Pd7B3 (P63mc), (10-10) surface by RPBE (remark: on (10−10), next to B and Pd) → barrier to splitting adsorbed O2 in RPBE 0.017 eV, energy of O2's fragments side by side in RPBE -3.20 eV
Al4SbP3 (Amm2, no. 38) by r²SCAN+rVV10 → volume 22 Å³/atom